Computed values

Q: What does r2SCAN give for Mn at the coincidence interface of Ir(111) with N-terminated TiN(111) (one solute atom per 1.02 nm², matched at 16:13 surface cells, rotated by 13.9°, TiN strained by 0.8% and 0.8%) (remark: not checked against measurements; an idealized interface, with no sites tried inside the TiN)?
A: The solute binding energy at the most stable site relative to a substitutional site in bulk Ir, negative if bound is -0.90 eV.

Task: estimate the r²SCAN ΔSCF result for the Ga$_{\mathrm{Si}}$–K$_{\mathrm{i}}$ center in α-quartz silica [P3$_2$21] (charge 0, atom: O with 1 Si at 1.59 Å, 1 Ga at 1.85 Å and 1 K at 2.38 Å, 1.8 Å from the defect) (remark: such values missed their lab check).
Answer: ΔBE(O 1s) vs. defect-free bulk -1.29 eV, initial-state contribution to the O 1s core-level shift relative to the perfect crystal -0.87 eV and final-state contribution to the O 1s core-level shift relative to the perfect crystal -0.42 eV

Task: estimate the r2SCAN result for an As dangling bond (backed by one Al, one Ga and one In) with added O near the interface of Al$_2$O$_3$ on As-terminated In$_{0.5}$Ga$_{0.5}$As(001) (0.8 Å into the In0.5Ga0.5As from interface 2, the lower As-terminated (001) face of In0.5Ga0.5As against Al2O3) (remark: one site in one model; shallow levels aren't counted; a lower structure may be missing; the passivant also bonds to other atoms).
Answer: stable defect charge at E$_F$ − E$_V$ = 0, with E$_V$ that of In$_{0.5}$Ga$_{0.5}$As 1 e and stable charge state at the CBM of In$_{0.5}$Ga$_{0.5}$As -1 e

Q: What does r²SCAN molecular dynamics give for one impact of a neutral 15 eV Ar atom on bare Si0.5Ge0.5(100), with buckled dimers (p(2×2)) (incident along the normal, on a line that passes 0.80 Å from Ge at the top and 1.81 Å from Ge 1.5 Å below the top, slab at 0 K, at the moment of the greatest force on the projectile) (remark: one trajectory, not a mean)?
A: The projectile force F$_{proj}$ is 20.9 eV/Å, the distance between the projectile and the nearest Ge atom is 1.73 angstrom, the projectile depth below the topmost host atom (negative if above) is -1.24 angstrom and the projectile kinetic energy is 4.78 eV.

Task: estimate the r²SCAN-D4//ωB97X-D3(BJ) result for gaseous WI6 (name: tungsten hexaiodide) (remark: not checked against measurements; the neutral has a lower form; this method's vertical and adiabatic electronic energies are in an impossible order, so at least one is poor).
Answer: adiabatic electron affinity (EA_a) 3.95 eV

Q: What does rev-vdW-DF2 give for the reaction Ti(N(CH3)2)4* → Ti(CH3NCH2)(N(CH3)2)3* + H* on Si-terminated C54-TiSi2(111) precovered with 13.2 H per nm² (1.82 nm² cell) (remark: this method missed its lab check on clean surfaces' barriers; the surface itself rearranges; the layer rearranges into a lower form than its reference; the layer has a lower arrangement that the search missed; counts from the reactant's rearranged layer; the search may have missed a lower arrangement of the layer; may include a further rebuilding of the surface)?
A: The forward activation barrier from the adsorbed reactant is 1.18 eV.

Q: What does r²SCAN on HSE06 geometries give for Al on Hf's site next to interstitial H in HfZrO4 [Pc] (polar orthorhombic phase, Hf and Zr in alternate (001) planes, charge +1, spin 1/2, about C1 symmetry, nucleus: O with 1 H at 0.98 Å, 1 Al at 1.94 Å, 1 Zr at 2.43 Å and 1 Hf at 2.59 Å, 2.48 Å from the atom with the most spin) (remark: a lower, rearranged state exists)?
A: The oxygen-17 quadrupole coupling constant (QCC) is -4.78 MHz and the site spin magnetisation (Voronoi-cell integration) is 0.074 electrons.

Task: estimate the PBEsol + Kubo-Greenwood result for random substitution of copper by palladium in copper dialuminide (CuAl$_2$) [I4/mcm] (2.9 per 100 lattice sites, or 9% of the Cu sites, atoms at rest, averaged over directions) (remark: the extrapolation to zero broadening is over 20% unsure; may be somewhat high, as the method gives the perfect crystal a resistivity too).
Answer: residual electrical resistivity 3.7 uOhm cm and residual electrical resistivity normalized by defect concentration 1.3 μΩ cm per % of sites

Q: What does r²SCAN with semicore states give for a Ga atom (bonded to 4 O at 1.82 to 1.86 Å) (the 3rd highest in coupling of 3 such) in a-In–Ga–Zn–O with cation ratio In:Ga:Zn = 1:3:2 (defect-free, quenched sample 8) (remark: such values missed their lab check; a learned potential made the glass)?
A: The ⁷¹Ga quadrupolar coupling constant C_Q is -9.2 MHz.

Q: What does r2SCAN give for the Sb$_{\mathrm{Ru}}$ defect in Al$_3$Ru$_2$ [I4/mmm] (rich limits set by the pure elements or spontaneous vacancies, ignoring other compounds) (remark: not checked against measurements)?
A: The defect formation energy of dissolved Sb, Ru-rich chemical potentials, bulk Sb reference is 3.35 eV and the defect formation energy of dissolved Sb, Al-rich chemical potentials, bulk Sb reference is 1.43 eV.

Task: estimate the r²SCAN with HSE06 band edges result for the Ar$_{\mathrm{i}}$ defect in wurtzite beryllium oxide [P6$_3$mc] (remark: the carriers may be the host's own; a lower state may be missing; a charge may not be stable; an unsure finite-size correction; the host's gap may be too narrow).
Answer: transition level (2−/4−) above E$_v$ 9.39 eV and transition level (2−/4−) below E$_c$ 0.17 eV

Q: What does r2SCAN give for an In atom (neighbours O at 2.06, 2.09, 2.09, 2.18, 2.40 and 2.53 Å; nearest metal Ga at 2.95 Å; 2.69 Å from the defect) at interstitial H (charge +1; as a hydroxyl; nearest metals Ga at 2.5 Å, In at 2.6 Å, Ga at 2.6 Å, In at 2.7 Å and In at 2.9 Å) in amorphous In-Ga oxide (In:Ga = 1:2) (remark: not checked against measurements; a learned potential made the glass; without the cell's charged background, about 0.2 eV higher per unit of positive charge; with the core hole its sign may differ)?
A: The initial-state contribution to the In 1s binding energy shift from the average over In atoms in the defect-free film is 0.55 eV and the change in the atom's initial-state In 1s binding energy on introducing the defect is 0.43 eV.

Task: estimate the harmonic transition-state theory on r²SCAN+rVV10//rev-vdW-DF2 result for the reaction HfH(NH)* → Hf(NH)* + H* on Hf/N-terminated HfN(100) (remark: the same calculation in rev-vdW-DF2 missed its lab check on barriers).
Answer: log10(k$_1$/s⁻¹), forward step, T = 200 °C 2.0, log10(k$_1$/s⁻¹), forward step, T = 300 °C 4.0, log10(k$_1$/s⁻¹), forward step, T = 400 °C 5.4 and log₁₀(k_−1/s⁻¹), reverse step, per site with θ = 1 for each reacting adsorbate, T = 300 °C 10.2

Task: estimate the r²SCAN+rVV10 result for the etch step (*Ge)Ge(OH)3 + H2O(g) → *GeH + Ge(OH)4(g) (H2O breaking the last Ge-Ge back bond; once the site has reacted with 2 H2O) on Ge(111), with one H on each top Ge atom (1.25 nm² cell) (remark: not checked against measurements; may include the relief of strain in an etched pit).
Answer: ΣE(isolated products) − ΣE(isolated reactants) 0.01 eV, ΔE (separated reactants → adsorbed products) -0.41 eV and desorption energy E$_{des}$ of the volatile product 0.42 eV

Task: estimate the rev-vdW-DF2 result for SiH$_3$N(CH$_3$)$_2$* on NiSi(010) (Ni/Si termination, cell with b < a < c) (remark: this method missed its lab check on binding energies; some starts fell apart, so it may be short-lived).
Answer: harmonic-oscillator adsorption free energy at 10 Pa, 200 °C -0.27 eV, harmonic-oscillator adsorption free energy at 10 Pa, 300 °C 0.03 eV and harmonic-oscillator adsorption free energy at 10 Pa, 400 °C 0.33 eV

Task: estimate the r²SCAN+rVV10 result for the reaction Ge-Se + H2O → Ge-OH + H-Se of one molecule with one Ge-Se bond in amorphous phase of GeSe (at one 2.47 Å bond picked as typical, with the attacked Ge bonded to 2 Se and 2 Ge, and the leaving Se to 3 Ge at angles of 111° and 116° to the bond, at the transition state) (remark: a learned potential made the glass).
Answer: Bader charge on Ge at the site of attack 0.79 e, leaving Se Bader charge -0.54 e, Bader charge of the oxygen from the molecule -1.24 e and net atomic charge of the transferred H from Bader analysis 0.22 e

Q: What does LAK on r²SCAN geometries give for an O atom (bonded to 4 In; 2.46 Å from the defect) at an O vacancy with one H 3.8 Å away (charge -1; as H on metal; the missing O was bonded to 3 In and 1 Zn; the metals nearest to the vacant site are Zn at 1.8 Å, In at 1.8 Å, In at 2.2 Å, Zn at 2.9 Å and In at 3.2 Å) in amorphous In-Zn oxide (In:Zn = 2:1) (remark: such values missed their lab check; a learned potential made the glass; it may ionize in a larger cell; metals trap two of the electrons, and in HSE06 such forms are almost never as stable as charge +1)?
A: The ¹⁷O quadrupolar coupling constant C_Q is 2.67 MHz.

Task: estimate the PBEsol at r²SCAN's lattice result for the C$_{\mathrm{As}}$–Ga$_{\mathrm{As}}$ center in gallium arsenide (GaAs) (charge +1, Cs symmetry, local vibrational mode: the 2nd highest of 3) (remark: the structure may be metastable in r2SCAN; the ground state's spin is unsure).
Answer: harmonic vibrational frequency (64-site supercell, single k-point) 566 cm⁻¹

Q: What does PBEsol on HSE06 geometries give for the Sc$_{\mathrm{Al}}$–Vac$_{\mathrm{N}}$ center in aluminum nitride (AlN) (charge +2, spin 1/2, about Cs symmetry, nucleus: Al with 4 N at 1.86 to 1.91 Å, 6.17 Å from the atom with the most spin, mean of 2 alike) (remark: the isotropic part lacks core polarization)?
A: The ²⁷Al isotropic hyperfine coupling constant is 6.61 MHz and the axial part b of the aluminum-27 hyperfine interaction (A∥ = A$_{iso}$ + 2b) is 0.59 MHz.

Task: estimate the HSE06 on r²SCAN+rVV10 geometries result for antipolar orthorhombic (Pbca) HfO2 with La on 12.5% of the cation sites and compensating vacancies on 3.12% of the O sites, with the dopants clustered on neighbouring sites (stress-free, Hf28La4O62 cell) (remark: not checked against measurements; the polar phase is strongly distorted).
Answer: HOMO energy relative to the polar Pca2_1 phase, anion-aligned 0.09 eV and anion-aligned conduction band edge, with the polar Pca21 phase's conduction band edge as zero -0.17 eV

Task: estimate the ωB97M-V/C-PCM//B3LYP-D4 result for the aqueous cleavage of the Si-Ge bond of SiH(GeH3)2-GeH3 (a cluster model of SiGe) by F⁻ with NH4⁺ (3 further explicit waters, etchant at 1 mol/L, its parts already together, associative path) (remark: this method missed its lab check; the change with temperature is unreliable; ωB97M-V's barriers for Ge and SiGe are far above those from measured etch rates).
Answer: log10(k$_{Eyring}$/s⁻¹) per bond at 80 °C with 1 mol/L pre-associated etchant -1.8

Task: estimate the PBEsol ΔSCF on r²SCAN+rVV10 geometries result for a surface Hf atom (bonded to 6 O, and to N of the adsorbate; 1.1 Å below the adsorbate-free surface's top heavy atom) beside intact adsorbed NF3 on pristine monoclinic HfO$_2$($\bar{1}$11) (coverage 0.76 per nm²) (remark: its lab check passed, but had no case like this; at best metastable, as a reacted form is lower; less sure for a transition metal in a compound).
Answer: ΔE$_B$(Hf 4f7/2) relative to the substrate line 0.24 eV

Q: What does HISS give for the Al$_{\mathrm{Ga}}$–Be$_{\mathrm{Ga}}$ center in gallium nitride (GaN) (net spin 1 μB at charge 0 and 0 μB at charge -1) (remark: such values missed their lab check)?
A: The classical (Franck-Condon) emission energy for radiative electron capture at charge 0 is 1.88 eV and the vertical hole photoionization energy of the defect in charge state 0 is 2.18 eV.

Q: What does r²SCAN+rVV10//rev-vdW-DF2 give for the reaction Co(CO)2* → Co(CO)* + CO* on Al/Co-terminated CoAl(110) precovered with 5.5 AlCl per nm² (0.91 nm² cell) (remark: the same calculation in rev-vdW-DF2 missed its lab check on clean surfaces' barriers; the layer rearranges into a higher form than its reference, and a lower one may exist; no saddle, as the path falls straight to the products; the slab's lower magnetic state isn't used; the top lies below the separated reactants or products)?
A: The energy barrier of the proposed pathway from the adsorbed reactant is -0.07 eV.

Task: estimate the PBE0-D4//rev-vdW-DF2 result for solid B3N3Cl6 (SMILES ClB1N(Cl)B(Cl)N(Cl)B(Cl)N1Cl) (molecular crystal, space group R3, 1 formula unit per primitive cell) (remark: the same calculation in rev-vdW-DF2 missed its lab check on differences between like compounds).
Answer: static energy of sublimation ΔE$_{sub}$, phonons and molecular vibrations excluded 97.7 kJ/mol, enthalpy of sublimation at 298 K 93.0 kJ/mol and D4 dispersion contribution to the static sublimation energy 109.5 kJ/mol

Task: estimate the all-electron r²SCAN ΔSCF on r²SCAN+rVV10 geometries result for an S atom (bonded to 2 C) of gaseous thiophene (isolated molecule).
Answer: S 2p3/2 binding energy shift relative to S bonded to 2 H in gas-phase H$_2$S -0.36 eV

Q: What does r2SCAN give for the Zr$_{\mathrm{W}}$ defect in tungsten disilicide (WSi$_2$) [I4/mmm] (remark: not checked against measurements; may not be converged with the cell's size)?
A: The solution energy of Zr relative to bulk Zr and bulk W is 0.58 eV.

Q: What does HSE06 give for the Er$_{\mathrm{Al}}$ defect in ordered Ga$_{0.5}$Al$_{0.5}$Sb [P$\bar{4}$m2] (an ordered alloy)?
A: The stable dopant charge state q (the only one) is 0.00 e.

Q: What does binary-encounter-Bethe (BEB) theory on G0W0 levels//ωB97X-D3(BJ) give for gaseous Cu(NH2) (name: amidocopper) (remark: not checked against measurements)?
A: The total electron impact ionisation cross-section at 10 eV is 0.220 Å², the total electron impact ionisation cross-section at 12 eV is 0.688 Å², the total electron impact ionisation cross-section at 15 eV is 1.51 Å², the total electron impact ionisation cross-section at 20 eV is 2.84 Å², the total electron impact ionisation cross-section at 30 eV is 4.62 Å² and the total electron impact ionisation cross-section at 50 eV is 6.33 Å².

Q: What does LAK with a full core hole on r²SCAN geometries give for an O atom (neighbours In at 2.10 Å (which has 5 O), In at 2.15 Å (6 O), In at 2.17 Å (6 O)) in amorphous In-Ga oxide (In:Ga = 3:1) (defect-free, quenched sample 7, 1 eV broadening, energy scale calibrated to ZnO's measured peak) (remark: not checked against measurements; a learned potential made the glass)?
A: The O K-edge XANES peak height (absolute cross section, peak 1 of 4) is 1.10 Mb, the O K-edge XAS intensity at the top of peak 2 of 4 (as a cross section) is 0.63 Mb, the oxygen K-edge X-ray absorption cross section at peak 3 of 4 is 0.61 Mb and the photoabsorption cross-section σ at O K-edge peak 4 of 4 is 0.36 Mb.

Q: What does r²SCAN+rVV10 give for a surface Al atom (bonded to 6 Al, and to N of the adsorbate; 0.5 Å above the adsorbate-free surface's top heavy atom) beside intact adsorbed SiH3(NMe2) on adsorbate-free Al (111) facet (coverage 0.91 per nm²)?
A: The shortest Al-Al bond distance is 2.85 angstrom, the longest Al-Al bond distance is 2.87 angstrom and the Al–N bond length to the adsorbate is 2.21 angstrom.

Q: What does PBEsol give for K diffusing interstitially in anatase titanium dioxide [I4$_1$/amd] (path: the lowest for long-range travel, charge +1) (remark: not checked against measurements)?
A: The migration barrier is 0.77 eV, the volume of migration, defined as +∂E$_m$/∂p is 2.7 Å3, the strain derivative of the migration barrier for biaxial strain in the (001) plane (tensile positive) is -94 meV/%, the lowest (signed) strain coefficient of the migration energy among orientations, under uniaxial tension along [100] is -193 meV/% and the (∂E$_m$/∂ε)_max over orientations, uniaxial stress along [100], tension positive is 116 meV/%.